Computed values

Calculations on a Ga atom (bonded to 4 O; 3.83 Å from the defect) at an O vacancy holding one H (charge -1; as H on metal; the missing O was bonded to 1 Ga and 3 Zn; nearest metals Zn at 1.7 Å, Ga at 1.7 Å, Zn at 1.8 Å, Zn at 2.1 Å and Zn at 3.7 Å) in Ga-Zn-O in the amorphous phase (Ga:Zn at. ratio 1:1) with DFT (r2SCAN) (remark: such values missed their lab check; a learned potential made the glass; it may ionize in a larger cell; metals trap two of the electrons) yield a quadrupole coupling C_Q of ⁷¹Ga of -17.8 MHz and a field-gradient asymmetry η of 0.76.

Calculations on a Ga atom (neighbours O at 1.85, 1.85 and 1.85 Å; H at 1.59 Å; nearest metal Ga at 2.96 Å; 1.59 Å from the defect) at interstitial H (charge -1; as H on metal; nearest metals Ga at 1.6 Å, In at 2.3 Å, Ga at 3.0 Å, In at 3.1 Å and Ga at 3.2 Å) in In-Ga-O in the amorphous phase (In:Ga at. ratio 1:5) with LAK on r²SCAN geometries (remark: such values missed their lab check; a learned potential made the glass; usually not the lowest form at this charge) yield a quadrupole coupling C_Q of ⁷¹Ga of -7.1 MHz and a field-gradient asymmetry η of 0.77.

With DFT (r2SCAN), we obtain for a Ga atom (bonded to 6 O at 1.97 to 2.20 Å) in Ga-Zn-O in the amorphous phase (Ga:Zn at. ratio 5:1) (defect-free, melt-quenched sample 3) (remark: such values missed their lab check; a learned potential made the glass) a quadrupole coupling C_Q of ⁷¹Ga of -8.1 MHz and a field-gradient asymmetry η of 0.79.

With HSE06 on r²SCAN geometries, we obtain for a Ga atom (bonded to 4 O at 1.83 to 1.88 Å) in Ga₂O₃ in the amorphous phase (defect-free, melt-quenched sample 7) (remark: such values missed their lab check; a learned potential made the glass) a quadrupole coupling C_Q of ⁷¹Ga of 7.1 MHz.

With HSE06 on r²SCAN geometries, we obtain for a Ga atom (bonded to 5 O at 1.85 to 2.03 Å) in Ga-Zn-O in the amorphous phase (Ga:Zn at. ratio 2:1) (defect-free, melt-quenched sample 7) (remark: such values missed their lab check; a learned potential made the glass) a quadrupole coupling C_Q of ⁷¹Ga of 16.1 MHz.